At the HSE06 hybrid DFT level, sodium zinc hydride (Na₂ZnH₄) (space group Pnma, #62) shows a calculated Eg (direct) of 4.70 eV and a calculated SOC-corrected band gap of 4.65 eV.